- amorphous InGaZnO4 of low density (5.53 g/cm³), O atom (bonded to 2 In and 2 Ga at 1.87 to 2.34 Å), defect-free, quenched sample 2: r2SCAN meta-GGA (remark: such values missed their lab check; a learned potential made the glass) ¹⁷O QCC (C_Q) 2.91 MHz, EFG tensor asymmetry 0.55